DFT results

When EuC2 (europium dicarbide) in I4/mmm ((001) biaxial strain, ε∥ = +3%, ε⊥ = 0) is calculated with r²SCAN, the lowest Γ-point phonon frequency excluding acoustic modes (imaginary reported as negative) is 186.6 cm-1.